DFT results

compound, case, theory, Cd-Br distance (center to ligand) [Å], Br-Cd-Br angle [degrees]
gaseous CdBr2, name: cadmium dibromide, ωB97X-D3(BJ), 2.391, 180
gaseous CdBr2⁻, "doublet, anion of: cadmium dibromide", ωB97X-D3(BJ), 2.613, 119